Computed values

harmonic transition-state theory on rev-vdW-DF2 gives the reaction RhCl(CO)2* + AlH2* → Rh(CO)2* + AlH2Cl* on Al/Rh-terminated RhAl(110) (remark: this method missed its lab check on barriers; the saddle is only one stage's, and another may be higher; DFT didn't follow the whole path; the saddle is mainly another motion than the bond's breaking) a log10 k_fwd (s⁻¹ per site, unit coverages) at 200 °C of 9.0, a log10 k_fwd (s⁻¹ per site, unit coverages) at 300 °C of 9.8, a log10 k_fwd (s⁻¹ per site, unit coverages) at 400 °C of 10.3 and a lg(k_rev/s⁻¹) at 300 °C, site-normalised, unit coverages of -2.6.

r²SCAN+rVV10 gives a C atom (bonded to 2 H, O and C) of intact adsorbed EtOH on bare Cu(111) (coverage 1.14 per nm²) a carbon–hydrogen bond length of 1.09 Å, a carbon–oxygen bond length of 1.45 Å, a C–C bond length of 1.51 Å and a height z (z = 0 at the top heavy atom of the adsorbate-free surface) of 3.1 Å.

r²SCAN+rVV10//rev-vdW-DF2 predicts that COH on the (0001) surface of ruthenium (remark: the same calculation in rev-vdW-DF2 missed its lab check) has a reaction energy to form it from the gases CH4, H2O and H2 of 0.95 eV.

rev-vdW-DF2//r²SCAN+rVV10 gives the reaction [C2H3O2]* + Ru(tmm)(CO)3 → [C2H3O2]Ru(tmm)(CO)2* + CO (Ru(tmm)(CO)3 = tricarbonyl(trimethylenemethane)ruthenium) at a full inhibitor layer of acetic acid (bound by AcOH + OH* → C2H3O2* + H2O; 5.4 per nm²), less one molecule per cell, on OH-terminated amorphous Al2O3 (7.2 OH nm⁻²) (1.11 nm² cell) (remark: not checked against measurements; one patch of a glass that a learned potential made; the reference layer relaxed to a lower form; the slab has a lower form) a reaction energy from the separated reactants to the adsorbed products of 0.74 eV and an energy of the separated products relative to the separated reactants of 0.97 eV.

transition-state theory on r²SCAN+rVV10 (no better than guessing on published processes) predicts that the initial uptake of RuO4 after the inhibitor butyl(dimethylamino)dimethylsilane (100 Pa; a layer with a one-molecule gap in each cell wherever it stays) on bare TiN(100) versus amorphous SiO2 with 4.1 OH per nm² (precursor at 10 Pa) (remark: this method missed its lab check on sticking probabilities; first steps on ideal surfaces, not a film's selectivity; one patch of a glass that a learned potential made; the slab has a lower form; this approach missed its lab check on selectivity; uptake on SiO2 may be too high; uptake on TiN(100) may be too high) has a log10 of the uptake rate on TiN(100) over that on SiO2 at 150 °C of 10.3, a log10 of the uptake rate on TiN(100) over that on SiO2 at 250 °C of 9.0 and a log10 of the uptake rate on TiN(100) over that on SiO2 at 350 °C of 8.4.

DD-PBE0 gives oxygen vacancy, low-density amorphous InGaZnO4, 5.53 g/cc (168-atom sample no. 1, Fermi level at the conduction band minimum, against ½O2) (remark: a learned potential made the glass; not checked against measurements) a ΔE_f of the most stable configuration among the sites, q = +2 of 3.40 eV and a ΔE_f of the most stable configuration among the sites, q = 0 of 2.64 eV.

r²SCAN+rVV10 gives one CH4 molecule in amorphous SiO2 of ordinary density, built by bond switching (at one cell's bottleneck, in a ring of 8 Si and 8 O atoms, centred 2.13 Å from the nearest atom of the undisturbed glass, closest contact H to O 2.18 Å, at the transition state) (remark: the glass is a bond-switching model) a 13th highest guest harmonic frequency in the frozen-host approximation of 330 1/cm and a 14th highest guest harmonic frequency in the frozen-host approximation of 210 1/cm.

LDA predicts that a rutile (100) TiO2/GeO2 SL (1 and 1 cation planes in turn, stress-free, space group Cmmm, the ideal rutile cell's axes) (remark: not checked against measurements) has a cell length a of 4.495 Å, a lattice parameter b of 4.495 Å, a unit-cell edge length c of 2.871 Å, a formula-unit volume of 29.00 Å3 and a max. cell-angle deviation from 90° of 0.2 °.